compound  space group  theory  result
VW₁₂Pb intermetallic  I4/mmm, no. 139  DFT-r2SCAN  formation energy 0.03 eV/atom
As₂CdK₆Se  R-3m, no. 166  r²SCAN+rVV10  modulus of rigidity (G) 8 GPa; E-modulus 22 GPa